{"compound": "K2CaSn2S4", "space_group": "No. 12", "method": "PBEsol", "polycrystalline transverse sound velocity [km s⁻¹]": 1.932, "θD from the mean sound velocity [K]": 205.9}
{"compound": "Zn5SeTe4", "space_group": "Cm", "system": "(010) surface, 4.2 Å film", "method": "r²SCAN", "calculated Eg [eV]": 2.88}
{"compound": "YSc2N3", "space_group": "No. 59", "system": "aluminum replacing scandium (AlSc) (site 1 of 2), 1 in every 8 substituted", "method": "PBEsol", "substitution energy [eV]": 2.50}
{"compound": "Ca2In8Sn", "space_group": "No. 65", "system": "lead replacing indium (PbIn) (site 3 of 3), 1 in every 24 substituted", "method": "HSE06", "substitution energy [eV]": 0.11}
{"compound": "Na2AlScSe4", "space_group": "No. 10", "method": "LDA", "calculated Eg [eV]": 0.85}
{"compound": "KNiAu3C6N6", "space_group": "P312", "system": "neutral C vacancy, 34-atom cell", "method": "vdW-DF2", "cell spin magnetic moment [μ_B]": 6.021, "largest on-site spin moment [μ_B]": 1.644}
{"compound": "Ru2CuAl3", "space_group": "No. 65", "method": "HSE06", "remark": "doubtful: it includes the strain energy of another functional's geometry", "formation energy from the elements [eV per atom]": -0.77}
{"compound": "ScPdAuAg", "space_group": "No. 119", "system": "(100)-oriented surface, thickness t = 4.0 Å", "method": "HSE06", "remark": "doubtful: it includes the strain energy of another functional's geometry", "surface formation energy [J/m^2]": 1.25}
{"compound": "AlB2-type CrB2", "space_group": "P6/mmm", "system": "Zr substituting for Cr, 1 in 8", "method": "AM05", "mean density of states in a window of roughly ±0.4 eV centred on EF [states/eV per atom]": 0.639, "DOS spin polarization near EF [%]": 37.01, "cell spin magnetic moment [μ_B]": 8.837, "largest on-site spin moment [μ_B]": 1.362}
{"compound": "ordered InAs0.25Sb0.75", "space_group": "No. 12", "method": "r2SCAN+D3(BJ)-ATM", "remark": "doubtful: it includes the strain energy of another functional's geometry", "formation energy from the elements [eV per atom]": -0.07}
{"compound": "TiHf6Zr2", "space_group": "No. 38", "method": "OFR2", "mean density of states in a window of roughly ±0.4 eV centred on EF [states/eV per atom]": 0.950, "alloy formation enthalpy from the P6/mmm parent compounds TiZr8 and TiHf8 [meV per atom]": -11.32}
{"compound": "Zr3Cu4Al2", "space_group": "C2/m", "system": "(001) surface, 14.1 Å film", "method": "MACE-MPA-0 (machine-learned potential)", "surface formation energy [J/m^2]": 1.43}
{"compound": "WSe3O12", "space_group": "No. 5", "method": "r²SCAN", "alloy formation enthalpy from the P6322 parent compounds SeO3 and WO3 [meV per atom]": -12.05}
{"compound": "SnGeSeTe", "space_group": "No. 160", "system": "(010)-oriented surface, thickness t = 6.3 Å", "method": "HISS", "electron affinity χ [eV]": 4.12}
{"compound": "Ta3Nb2Fe", "space_group": "Cmmm", "method": "MACE-MPA-0 (machine-learned potential)", "average volume per atom [Å3/atom]": 17.0}
{"compound": "AgCu2Al4", "space_group": "No. 107", "system": "(100)-oriented surface, thickness t = 4.1 Å", "method": "r²SCAN", "remark": "doubtful: the cell's symmetry or starting geometry may have kept it from a lower structure", "work function Φ [eV]": 4.25}